r2SCAN+rVV10 run on WSe2(0001) [P6_3/mmc]/BaO(100) [Fm-3m] finished: separation work = 0.422 J m⁻², shortest distance across the interface = 3.55 angstrom, interfacial dipole energy = 0.751 eV
DFT (r2SCAN) run on Zr3Co (space group Cmcm) finished: formation energy from the elements = -0.14 eV atom⁻¹
DFT (r2SCAN) run on Ti5Si3/InAlP2(110) finished: specific interfacial energy = 0.582 J m⁻²
r2SCAN+rVV10 run on ZnV2O6(001) [C2/m]/Al2O3(01-12) [R-3c] finished: separation work = 1.43 J m⁻², shortest distance across the interface = 1.82 angstrom, interfacial dipole energy = -0.714 eV
r2SCAN+rVV10 run on DyCl3(021) [Cmcm]/Ta3N5(001) [Cmcm], lattice match 2 finished: separation work = 0.707 J m⁻², shortest distance across the interface = 2.25 angstrom, interfacial dipole energy = 0.790 eV
DFT (r2SCAN) run on SrPt2Al2 (space group I4/mmm), (001) surface finished: work function Φ = 2.23 eV
DFT (r2SCAN) run on KCaAl2F9 (space group C2221), (111) surface (remark: perhaps lowered by a distortion) finished: surface formation energy = 0.72 J m⁻²
r2SCAN+rVV10 run on bixbyite-type Sc2O3(110)/Sn(100) interface finished: interfacial separation = 2.31 angstrom